Calculated properties

crystal, case, theory, remark, "O 1s BE (vs. E_vac of the adsorbate-free surface, one-point calibration to experiment) [eV]", O 1s core-level shift with respect to the substrate line [eV]
clean m-ZrO2(-111), "surface O atom (bonded to 2 Zr, and to Cl of the adsorbate; 0.1 Å above the adsorbate-free surface's top heavy atom) beside reacted Cl2 (split into Cl (on O) and Cl (on Zr)), θ = 0.75 nm⁻²", HSE06 ΔSCF on r2SCAN+rVV10 geometries, "its lab check passed, but had no case like this; other products may be lower; less sure, as electrons probably drifted into a level that the hole pulls down", 537.41, 2.23